First-principles data

Pd13Te3 in Fd-3m, cubic, indium substitutional on palladium (next to 10 Pd and 4 Te), 1 in 26
functional: optB88-vdW
N(E) within ~0.4 eV of E_F: 0.627 states/eV per atom

La3Co7Ga2 in C2/m
functional: PBEsol
N(E) within ~0.4 eV of E_F: 1.179 states/eV per atom
spin polarization near the Fermi level: -12.70 %
maximum local spin moment: 0.694 μ_B

Nb4Co3Ni5 in Amm2
functional: mTASK
N(E) within ~0.4 eV of E_F: 0.906 states/eV per atom
spin polarization near the Fermi level: -20.08 %
maximum local spin moment: 1.828 μ_B

Ge2SbS3 in P-1, triclinic, neutral sulfur vacancy (next to 1 Ge and 2 Sb), 36-atom cell
functional: r2SCAN+rVV10
N(E) within ~0.4 eV of E_F: 0.197 states/eV per atom

SrRh4P3 in P4/mmm, neutral Rh vacancy, 32-atom cell
functional: rVV10
N(E) within ~0.4 eV of E_F: 0.434 states/eV per atom

TaNbSi3C5 in P3m1
functional: r2SCAN
N(E) within ~0.4 eV of E_F: 0.307 states/eV per atom

Ba2ZnSi3 in Fmmm, Cu substituting for Zn, 1 in 4
functional: PBEsol
N(E) within ~0.4 eV of E_F: 0.425 states/eV per atom

GaIn2Ag3Se6 in C2/m, monoclinic
functional: HSE06
N(E) within ~0.4 eV of E_F: 0.202 states/eV per atom

TiHfN in C2/m, monoclinic, neutral antisite titanium on the hafnium sublattice, 36-atom cell
functional: HISS
N(E) within ~0.4 eV of E_F: 0.454 states/eV per atom

Ni2ZrSi2 in I4/mmm, tetragonal
functional: r2SCAN+rVV10+SOC
N(E) within ~0.4 eV of E_F: 0.581 states/eV per atom

ordered Zr0.25Ti0.75Se2 in P-3m1, trigonal
functional: OFR2
N(E) within ~0.4 eV of E_F: 0.283 states/eV per atom

Ni5Co5Y2 in Pmmm, orthorhombic, platinum substitutional on nickel (next to 4 Co and 4 Ni), 1 in 10
functional: optB88-vdW
N(E) within ~0.4 eV of E_F: 1.277 states/eV per atom
spin polarization near the Fermi level: -54.62 %
M_tot per cell: 16.73 μ_B
maximum local spin moment: 1.445 μ_B

Ca5Ge3O in Fmmm, orthorhombic, gallium substitutional on germanium (site 3 of 3), 1 in 12
functional: HSEsol
N(E) within ~0.4 eV of E_F: 0.373 states/eV per atom

CuRh3Ca2Sb4 in C222, orthorhombic
functional: PBEsol
N(E) within ~0.4 eV of E_F: 0.542 states/eV per atom

Ni3RuLa2As4 in C222, orthorhombic
functional: HSE06
N(E) within ~0.4 eV of E_F: 0.382 states/eV per atom

FeRu5Sc6 in Immm, orthorhombic, neutral antisite iron on the ruthenium sublattice (site 3 of 3), 24-atom cell
functional: HISS
N(E) within ~0.4 eV of E_F: 0.385 states/eV per atom
spin polarization near the Fermi level: -8.27 %
M_tot per cell: 7.263 μ_B
maximum local spin moment: 3.169 μ_B